r2SCAN meta-GGA predicts that a Zn atom (bonded to 4 O; to 5 O without the defect; 2.49 Å from the defect) at an O vacancy holding two H (charge +2; as one H on metal and a hydroxyl; the missing O was bonded to 1 In, 1 Ga and 2 Zn; nearest metals Ga at 1.9 Å, Zn at 2.1 Å, Zn at 2.5 Å, In at 2.6 Å and Ga at 3.5 Å) in amorphous InGaZnO4 (cooled at 3 K/ps) (remark: such values missed their lab check; a learned potential made the glass; includes a lasting rearrangement of the glass) has an electric quadrupole interaction constant C_Q(⁶⁷Zn) of 25.9 MHz and an electric field gradient asymmetry parameter of 0.87.